C14 Laves phase Co2Nb; r2SCAN; net moment: 1.27 μB per atom
monoclinic RbVBP2O9H (P21/c); r²SCAN+U; Curie temperature: 1.9 K; mean field temperature: 7.6 K; Curie Weiss temperature: 7.6 K; magnon bandwidth: 4.4 meV
MgCoMnF6 (P-31c); r²SCAN+U; field gradient Vzz (Mg): 0.48 ×10²¹ V/m²; field gradient's asymmetry (Mg): 0.00; quadrupole coupling size (Mg): 2.29 MHz; highest NQR line (Mg): 0.688 MHz; field gradient Vzz (Co): 9.74 ×10²¹ V/m²; field gradient's asymmetry (Co): 0.00
rhombohedral HgSrK2Cl6 (R3); r²SCAN+rVV10 shifted to the HSE06 gap; refractive index at 589 nm (across c): 1.73; refractive index at 589 nm (along c): 1.72
orthorhombic La2P4O13 (C2221); r2SCAN; energy above hull: 20 meV/atom; cohesive energy: 5.96 eV/atom; density: 3.44 g/cm³
monoclinic C5H6N4O3 (P21/c); r²SCAN+rVV10; mean Bader charge (C): 1.09 e; mean Bader charge (H): 0.31 e; mean Bader charge (O): -1.01 e; mean Bader charge (N): -1.07 e
C18H20N4O8 (P-1); r²SCAN + SOC; valence spin splitting: 0.00 meV; valence spin splitting coefficient α: 0.00 eV Å; conduction spin splitting: 0.00 meV; conduction spin splitting coefficient α: 0.00 eV Å
rhombohedral InTbBa3S6 (R-3c); HSE06 (remark: 4f levels left out); calculated band gap: 3.46 eV
monoclinic TiHf5C6 (C2/m); r2SCAN; states at Fermi level with spin-orbit coupling: 0.13 per eV per atom; cohesive energy with spin-orbit coupling: 7.74 eV/atom
Sr3InP3 (Pnma); r2SCAN; r2SCAN gap without the coupling: 1.09 eV
orthorhombic ScRb3Sb2 (Ibam); r²SCAN+rVV10; volume: 42.8 Å³ per atom
tetragonal ScNiON (P4/mmm); HSE06; calculated least direct gap: 2.08 eV